Crystal	Symmetry	System	Functional	Result
FeCo3Ga2(101) surface	P4/mmm, #123	10.8 Å thin film	HSE	density of states within about 0.2 eV of the Fermi level 0.270 states/eV per atom; spin polarisation near the Fermi level 5.34 %; largest spin moment on one atom 3.400 μB
Mg4Sc5Al(110) surface	P4/mmm, #123	9.9 Å thin film	HSE	density of states within about 0.2 eV of the Fermi level 0.927 states/eV per atom
As (arsenic)	P-3m1, #164	-	rVV10	density of states within about 0.2 eV of the Fermi level 0.155 states/eV per atom; mean Fermi velocity 5.844 10⁵ m/s
Ti3Ir2Ge3(10-10) surface	P-62m, #189	12.2 Å thin film	r2SCAN+SOC	density of states within about 0.2 eV of the Fermi level 0.797 states/eV per atom
CuGa2Te4	-	(101)-oriented slab, thickness t ≈ 10 Å (ordered-cell indices)	r²SCAN	density of states within about 0.2 eV of the Fermi level 0.633 states/eV per atom
Ca3Pd2	P4/mbm, #127	-	r²SCAN	density of states within about 0.2 eV of the Fermi level 0.368 states/eV per atom
MoGeO2(11-20) surface	R-3m, #166	5.6 Å thin film	GGA-PBEsol	density of states within about 0.2 eV of the Fermi level 0.279 states/eV per atom
BaPt4Si4(100) surface	I4/m, #87	8.4 Å thin film	r2SCAN+SOC	density of states within about 0.2 eV of the Fermi level 0.340 states/eV per atom